At the HSE06 on r²SCAN geometries level, an O atom (bonded to 1 In and 2 Ga; 2.51 Å from the defect) at an O vacancy holding one H (charge -1; as H on metal; the missing O was bonded to 2 In, 1 Ga and 1 Zn; nearest metals Zn at 1.8 Å, In at 1.8 Å, Ga at 1.9 Å, In at 2.7 Å and Ga at 3.3 Å) in a-InGaZnO4 (cooling rate 270 K/ps) (remark: such values missed their lab check; a learned potential made the glass; it may ionize in a larger cell; metals trap two of the electrons, and in HSE06 such forms are almost never as stable as charge +1; includes a lasting rearrangement of the glass; the sign means little, as η is near 1) shows a ¹⁷O quadrupole coupling C_Q (eQV_zz/h) of 4.94 MHz.